Relaxed structures from a DFT study of P on Cl's site in free-standing monolayer ZrNCl (β)

They can include metastable forms and reference structures, such as a clean host or a free molecule. Learned potentials proposed many of the starting structures, and made any amorphous part.

A slab (Cl53N54PZr54), relaxed in rev-vdW-DF2:
162
Lattice="16.242 9.3773 0 -16.242 9.3773 0 0 0 22" pbc="T T F"
Cl -3.622 8.322 7.846
Cl 0 8.349 7.829
Cl 3.617 8.349 7.83
Cl 7.218 8.338 7.833
Cl 10.816 8.328 7.829
Cl -5.435 11.44 7.844
Cl -1.807 11.46 7.833
Cl 1.815 11.483 7.838
Cl 5.422 11.49 7.844
Cl 9.029 11.479 7.846
Cl -7.232 14.566 7.838
Cl -3.617 14.574 7.83
Cl -3.594 2.085 7.856
Cl 0.018 2.073 7.855
Cl -9.04 5.244 7.87
Cl -5.415 5.21 7.863
Cl -1.798 5.196 7.856
Cl 1.815 5.19 7.859
Cl 5.41 5.186 7.853
Cl -7.257 8.333 7.87
Cl -14.431 8.377 7.902
Cl -10.917 8.387 7.939
Cl -12.666 11.434 7.902
Cl -9.061 11.438 7.881
Cl 0.018 14.603 7.852
Cl 3.611 14.632 7.881
Cl -1.782 17.713 7.859
Zr -1.809 7.301 9.646
Zr 1.813 7.317 9.639
Zr 5.423 7.306 9.638
Zr 9.016 7.29 9.639
Zr -3.622 10.409 9.645
Zr 0 10.427 9.639
Zr 3.618 10.437 9.641
Zr 7.221 10.436 9.644
Zr 10.819 10.419 9.645
Zr -5.425 13.529 9.641
Zr -1.811 13.531 9.639
Zr -3.626 16.651 9.639
Zr 1.747 1.075 9.69
Zr -7.21 4.177 9.668
Zr -3.588 4.155 9.68
Zr 0.008 4.193 9.658
Zr 3.63 4.179 9.676
Zr -12.661 7.337 9.746
Zr -9.041 7.303 9.695
Zr -5.417 7.281 9.668
Zr -10.88 10.422 9.746
Zr -7.24 10.406 9.668
Zr 14.419 10.4 9.658
Zr -9.023 13.533 9.659
Zr 1.815 13.551 9.659
Zr 5.415 13.57 9.668
Zr 0 16.647 9.676
N -5.399 3.128 10.114
N -1.761 3.101 10.123
N -3.604 6.238 10.114
N 7.216 6.245 10.096
N -10.85 6.276 10.148
N -7.229 6.257 10.128
N 0.005 6.288 10.088
N 3.618 6.274 10.092
N -9.056 9.384 10.148
N -5.426 9.363 10.11
N -1.808 9.383 10.094
N 1.811 9.4 10.088
N 5.421 9.393 10.091
N 9.017 9.378 10.094
N 12.603 9.355 10.088
N -10.827 12.492 10.137
N -7.225 12.487 10.108
N -3.619 12.489 10.091
N 0.005 12.508 10.096
N 3.62 12.517 10.107
N 7.225 12.521 10.11
N -5.431 15.612 10.088
N -1.82 15.61 10.092
N 1.815 15.633 10.137
N 1.81 3.118 10.153
N -16.233 9.377 10.153
N -12.768 9.455 10.285
N -3.568 4.144 11.84
N -7.199 4.166 11.837
N 3.675 4.234 11.835
N -0.004 4.254 11.809
N -5.403 7.278 11.837
N -1.813 7.305 11.821
N 1.817 7.323 11.809
N 5.434 7.319 11.81
N 9.021 7.295 11.81
N -7.219 10.408 11.836
N -3.618 10.408 11.816
N -0.003 10.42 11.81
N 3.618 10.428 11.813
N 7.224 10.432 11.816
N 10.814 10.42 11.821
N 14.361 10.379 11.809
N -9.009 13.549 11.831
N -5.418 13.533 11.813
N -1.817 13.515 11.81
N 1.808 13.531 11.831
N 5.424 13.551 11.836
N -3.628 16.645 11.809
N -0.025 16.58 11.835
N -12.633 7.313 11.892
N -9.022 7.293 11.862
N -10.845 10.41 11.893
N 1.648 1.132 12.297
Zr -5.388 3.124 12.284
Zr -1.726 3.08 12.288
Zr 5.433 3.142 12.322
Zr 1.806 3.306 12.308
Zr -7.211 6.247 12.297
Zr -3.595 6.23 12.285
Zr -10.831 6.254 12.314
Zr -0.001 6.308 12.27
Zr 3.636 6.299 12.273
Zr 7.225 6.257 12.271
Zr 12.583 9.35 12.27
Zr 16.087 9.286 12.308
Zr -9.027 9.378 12.314
Zr -5.414 9.364 12.282
Zr -1.809 9.384 12.27
Zr 1.81 9.396 12.264
Zr 5.423 9.395 12.268
Zr 9.015 9.378 12.27
Zr -7.214 12.495 12.283
Zr -3.62 12.487 12.268
Zr -0.001 12.495 12.271
Zr 3.619 12.503 12.283
Zr 7.23 12.51 12.282
Zr -5.427 15.615 12.264
Zr -1.833 15.582 12.273
Zr 1.8 15.604 12.322
Zr -12.663 9.394 12.447
P 0.63 1.72 13.889
Cl -5.39 5.196 14.094
Cl -1.76 5.186 14.095
Cl 9.033 5.214 14.081
Cl 1.82 5.292 14.1
Cl 5.449 5.261 14.099
Cl -10.814 8.327 14.148
Cl -7.202 8.329 14.104
Cl -3.599 8.329 14.085
Cl 7.226 8.347 14.076
Cl 10.809 8.322 14.08
Cl 0.002 8.359 14.08
Cl 3.623 8.361 14.078
Cl -1.811 11.449 14.076
Cl 12.676 11.434 14.095
Cl -8.976 11.473 14.105
Cl -5.405 11.454 14.084
Cl 1.806 11.45 14.081
Cl 5.424 11.457 14.084
Cl 9.034 11.455 14.085
Cl -0.027 14.532 14.099
Cl 3.623 14.539 14.105
Cl -3.625 14.562 14.078
Cl 7.232 14.576 14.103
Cl -1.869 17.658 14.1
Cl -12.443 11.53 14.171
Cl 1.84 17.514 14.171

A slab (Cl53N54PZr54, charge -1, net moment 1 μB), relaxed in rev-vdW-DF2:
162
Lattice="16.242 9.3773 0 -16.242 9.3773 0 0 0 22" pbc="T T F"
Cl 10.806 8.324 7.846
Cl 0 8.36 7.845
Cl -3.611 2.084 7.863
Cl 0.004 2.082 7.852
Cl -9.017 5.21 7.864
Cl -5.409 5.206 7.868
Cl -1.805 5.21 7.862
Cl 1.809 5.214 7.859
Cl 5.409 5.203 7.863
Cl -14.433 8.34 7.875
Cl -10.827 8.335 7.868
Cl -7.217 8.329 7.864
Cl -3.612 8.335 7.858
Cl 3.612 8.346 7.852
Cl 7.211 8.334 7.854
Cl -12.635 11.455 7.875
Cl -9.027 11.452 7.864
Cl -5.419 11.453 7.857
Cl -1.807 11.469 7.854
Cl 1.809 11.478 7.854
Cl 5.418 11.469 7.857
Cl 9.023 11.463 7.858
Cl -7.231 14.574 7.854
Cl -3.618 14.579 7.852
Cl 0.003 14.593 7.863
Cl 3.615 14.594 7.863
Cl -1.807 17.707 7.86
Zr 1.796 1.047 9.701
Zr -7.206 4.164 9.68
Zr -3.587 4.155 9.695
Zr 0.008 4.178 9.67
Zr 3.595 4.161 9.693
Zr 7.208 4.16 9.675
Zr -12.632 7.3 9.686
Zr -9.019 7.291 9.681
Zr -5.405 7.284 9.68
Zr -1.803 7.301 9.669
Zr 1.807 7.308 9.664
Zr 5.407 7.291 9.671
Zr 9.013 7.288 9.667
Zr -10.834 10.416 9.686
Zr -7.22 10.411 9.677
Zr -3.611 10.42 9.672
Zr 0 10.431 9.667
Zr 3.611 10.43 9.669
Zr 7.217 10.42 9.672
Zr 10.823 10.414 9.669
Zr 14.433 10.407 9.672
Zr -5.423 13.538 9.669
Zr -1.806 13.552 9.671
Zr 1.806 13.558 9.675
Zr 5.42 13.55 9.677
Zr -3.621 16.662 9.665
Zr -0.001 16.687 9.694
N -0.003 0.016 10.132
N -5.404 3.121 10.126
N -1.777 3.109 10.128
N 1.789 3.12 10.131
N -7.213 6.248 10.128
N -3.601 6.245 10.126
N 7.211 6.246 10.118
N -10.822 6.252 10.128
N 0.003 6.287 10.105
N 3.605 6.256 10.117
N -12.631 9.377 10.141
N -9.021 9.372 10.129
N -5.412 9.37 10.124
N -1.805 9.388 10.117
N 1.807 9.397 10.113
N 5.412 9.38 10.118
N 9.014 9.372 10.117
N 12.603 9.357 10.106
N -10.833 12.497 10.128
N -7.226 12.494 10.122
N -3.613 12.504 10.118
N 0.001 12.512 10.118
N 3.613 12.513 10.122
N 7.226 12.504 10.124
N -5.431 15.617 10.113
N -1.812 15.63 10.117
N 1.808 15.636 10.128
N -7.208 4.163 11.849
N -0.001 4.236 11.816
N 7.216 4.165 11.845
N -5.405 7.286 11.849
N -1.81 7.307 11.841
N 1.813 7.318 11.832
N 5.414 7.298 11.84
N 9.015 7.289 11.838
N -7.215 10.413 11.847
N -3.611 10.42 11.843
N -0.001 10.428 11.838
N 3.613 10.428 11.84
N 7.216 10.42 11.843
N 10.813 10.416 11.841
N 14.378 10.386 11.818
N -5.421 13.537 11.84
N -1.808 13.542 11.84
N 1.805 13.547 11.845
N 5.421 13.544 11.847
N -3.627 16.651 11.833
N -3.592 4.157 11.854
N 3.616 4.18 11.852
N -9.015 7.289 11.851
N -14.416 10.407 11.881
N -10.819 10.417 11.854
N -0.007 16.658 11.851
N 3.617 16.664 11.853
Zr -5.39 3.123 12.298
Zr -1.727 3.082 12.32
Zr 5.399 3.129 12.303
Zr -7.209 6.246 12.299
Zr -3.595 6.232 12.298
Zr 7.212 6.248 12.291
Zr -10.825 6.251 12.301
Zr 0.004 6.277 12.285
Zr 3.606 6.25 12.293
Zr -12.632 9.377 12.317
Zr -9.022 9.375 12.301
Zr -5.409 9.37 12.296
Zr -1.804 9.383 12.291
Zr 1.807 9.388 12.288
Zr 5.412 9.378 12.291
Zr 9.019 9.374 12.292
Zr 12.613 9.362 12.286
Zr -7.225 12.498 12.295
Zr -3.612 12.504 12.291
Zr -0.001 12.51 12.291
Zr 3.611 12.51 12.294
Zr 7.227 12.503 12.296
Zr -5.422 15.622 12.288
Zr -1.805 15.633 12.293
Zr 1.795 15.639 12.302
Zr -0.033 0.048 12.354
Zr 1.746 3.131 12.353
Cl -9.016 5.204 14.112
Cl -5.407 5.205 14.115
Cl -1.783 5.212 14.111
Cl 5.423 5.222 14.113
Cl 9.02 5.206 14.106
Cl 1.817 5.264 14.103
Cl -10.811 8.326 14.121
Cl -7.21 8.331 14.112
Cl -3.605 8.337 14.109
Cl 7.215 8.336 14.105
Cl 10.808 8.322 14.106
Cl 0.002 8.357 14.105
Cl 3.614 8.351 14.104
Cl 12.643 11.441 14.112
Cl -12.593 11.468 14.123
Cl -9.011 11.461 14.112
Cl -5.413 11.458 14.107
Cl -1.807 11.462 14.105
Cl 1.806 11.464 14.106
Cl 5.417 11.461 14.107
Cl 9.023 11.456 14.109
Cl -3.621 14.574 14.104
Cl -0.006 14.571 14.113
Cl 3.616 14.576 14.112
Cl -1.846 17.673 14.104
Cl 1.821 17.673 14.122
P 0.113 2.015 14.155

A slab (Cl53N54PZr54, charge -2), relaxed in rev-vdW-DF2:
162
Lattice="16.242 9.3773 0 -16.242 9.3773 0 0 0 22" pbc="T T F"
Cl 0 2.084 7.857
Cl -5.405 5.205 7.878
Cl -1.805 5.215 7.882
Cl 1.804 5.215 7.883
Cl 5.405 5.205 7.879
Cl -14.432 8.333 7.882
Cl -10.798 8.318 7.856
Cl -7.202 8.328 7.865
Cl -3.607 8.343 7.866
Cl 3.607 8.343 7.866
Cl 7.202 8.328 7.865
Cl 10.798 8.318 7.856
Cl 14.432 8.333 7.882
Cl 0 8.37 7.856
Cl -12.628 11.458 7.882
Cl -9.018 11.455 7.866
Cl -5.414 11.461 7.865
Cl -1.807 11.479 7.865
Cl 1.807 11.479 7.865
Cl 5.414 11.461 7.865
Cl 9.018 11.455 7.866
Cl 12.628 11.458 7.882
Cl -7.234 14.576 7.865
Cl -3.617 14.585 7.866
Cl 0 14.597 7.878
Cl 3.617 14.585 7.866
Cl 7.233 14.576 7.865
Zr -1.804 1.042 9.713
Zr 1.804 1.042 9.714
Zr -3.576 4.149 9.731
Zr 3.576 4.149 9.732
Zr -7.2 4.159 9.695
Zr 0 4.167 9.714
Zr 7.2 4.159 9.695
Zr -12.622 7.292 9.69
Zr -9.009 7.285 9.688
Zr -5.397 7.282 9.695
Zr -1.801 7.303 9.69
Zr 1.801 7.303 9.69
Zr 5.397 7.282 9.695
Zr 9.009 7.285 9.688
Zr 12.622 7.292 9.69
Zr -10.821 10.411 9.69
Zr -7.212 10.412 9.69
Zr -3.606 10.428 9.69
Zr 0 10.436 9.688
Zr 3.606 10.428 9.69
Zr 7.212 10.412 9.69
Zr 10.821 10.411 9.69
Zr -5.423 13.543 9.69
Zr 5.423 13.543 9.69
Zr -1.803 13.566 9.695
Zr 1.803 13.566 9.695
Zr 0 16.709 9.731
N -10.808 6.241 10.131
N -7.206 6.244 10.136
N 7.206 6.244 10.136
N 10.809 6.241 10.131
N -3.598 6.25 10.141
N 0 6.299 10.125
N 3.598 6.25 10.141
N -12.591 9.353 10.125
N -9.005 9.366 10.131
N -5.405 9.374 10.135
N -1.804 9.399 10.131
N 1.804 9.399 10.131
N 5.405 9.374 10.135
N 9.005 9.366 10.131
N 12.592 9.354 10.125
N -10.835 12.494 10.141
N -7.226 12.497 10.135
N -3.611 12.513 10.135
N 0 12.518 10.136
N 3.611 12.513 10.135
N 7.226 12.497 10.135
N 10.835 12.494 10.14
N -1.809 15.639 10.14
N 1.809 15.64 10.14
N 0 0.032 10.157
N -1.778 3.11 10.157
N 1.777 3.11 10.157
N -0.001 4.259 11.848
N -14.358 10.374 11.848
N 14.358 10.373 11.847
N -3.615 4.171 11.882
N 3.615 4.171 11.883
N -9.01 7.285 11.859
N -5.408 7.292 11.864
N -1.816 7.322 11.859
N 1.816 7.322 11.859
N 5.408 7.292 11.864
N 9.01 7.285 11.859
N -10.798 10.415 11.859
N -7.209 10.416 11.86
N -3.611 10.429 11.86
N 0 10.435 11.859
N 3.611 10.429 11.86
N 7.21 10.416 11.86
N 10.798 10.415 11.858
N -9.027 13.541 11.864
N -5.421 13.538 11.86
N 5.421 13.539 11.86
N 9.027 13.541 11.864
N -1.806 13.551 11.864
N 1.806 13.551 11.864
N -3.628 16.647 11.858
N 3.628 16.647 11.858
N 0 16.665 11.882
Zr -5.392 3.125 12.317
Zr 5.392 3.125 12.318
Zr -10.82 6.247 12.307
Zr -7.207 6.245 12.31
Zr -3.597 6.233 12.317
Zr 3.598 6.233 12.317
Zr 7.207 6.245 12.31
Zr 10.82 6.247 12.307
Zr 0 6.274 12.308
Zr -12.613 9.366 12.308
Zr -9.016 9.373 12.308
Zr -5.407 9.373 12.309
Zr -1.804 9.386 12.308
Zr 1.804 9.386 12.308
Zr 5.407 9.373 12.308
Zr 9.016 9.373 12.307
Zr 12.613 9.366 12.308
Zr -7.226 12.499 12.309
Zr -3.609 12.511 12.309
Zr 0 12.517 12.31
Zr 3.609 12.511 12.308
Zr 7.226 12.499 12.308
Zr -1.794 15.648 12.317
Zr 1.794 15.648 12.317
Zr 0 0.108 12.426
Zr -1.711 3.071 12.426
Zr 1.71 3.071 12.427
P 0 2.084 14.094
Cl -5.429 5.218 14.144
Cl 5.429 5.218 14.144
Cl -1.818 5.266 14.142
Cl 1.818 5.266 14.142
Cl -10.796 8.317 14.135
Cl -7.211 8.335 14.132
Cl 7.211 8.335 14.131
Cl 10.796 8.317 14.135
Cl -3.615 8.355 14.134
Cl 0 8.373 14.135
Cl 3.615 8.355 14.133
Cl -12.578 11.444 14.142
Cl 12.577 11.445 14.142
Cl -9.004 11.456 14.134
Cl -5.414 11.461 14.131
Cl -1.808 11.469 14.132
Cl 1.808 11.469 14.131
Cl 5.414 11.461 14.13
Cl 9.004 11.456 14.133
Cl -7.223 14.58 14.132
Cl -3.624 14.573 14.134
Cl 0 14.57 14.144
Cl 3.624 14.573 14.133
Cl 7.223 14.58 14.132
Cl -1.847 17.673 14.142
Cl 1.847 17.673 14.142
